DFT results

## InGaZnO4 in the amorphous state, H atom (neighbours Zn at 1.97 Å (which has 4 O); nearest O at 2.06 and 2.45 Å) with the most spin in its sphere at interstitial H (charge 0; as H on metal; nearest metals Zn at 2.0 Å, Ga at 2.5 Å, Zn at 2.6 Å, Ga at 2.8 Å and Ga at 3.2 Å)
DFT (r2SCAN) results
remark: a learned potential made the glass; the structure isn't a minimum in HSE06; this form is never the stable one in HSE06
s-orbital spin population in the atom's PAW sphere: 0.292 electrons

## clean TiN (100) facet, bis(ethylcyclopentadienyl)ruthenium adsorbed on a full inhibitor layer of butanethiol (bound by BuSH → C4H9S* + ½ H2; 5.6 per nm²), at a gas pressure of 10 Pa, in a 1.78 nm² simulation cell
transition-state theory on rev-vdW-DF2//r²SCAN+rVV10 results
remark: not checked against measurements; its electronic state is in doubt; the reference layer relaxed to a lower form; with estimated vibrations
log10 θ_mol,eq (fractional, non-reactive) at 250 °C: -11.2